DFT results

Ru(PhEt) adsorbed on Ru(10-15) precovered with 13.3 O per nm², 1.35 nm² cell, PhEt: ethylbenzene by r2SCAN+rVV10//rev-vdW-DF2 (remark: the same calculation in rev-vdW-DF2 missed its lab check on clean surfaces; an adsorbate's ring lies on the surface, and has nearly left its metal; the search may have missed a lower arrangement of the layer; it binds differently on the clean surface) → ΔE_ads relative to the clean surface (positive = weaker adsorption) 1.70 eV